First-principles data

Formula & Space group & Case & Theory & Surface energy γ [J/m²] \\
\hline
PbTa2O6 & Pm & (10-1) surface & r2SCAN meta-GGA & 0.86 \\
SnGeTe2 & R3m & (12-32) surface & r2SCAN meta-GGA & 0.26 \\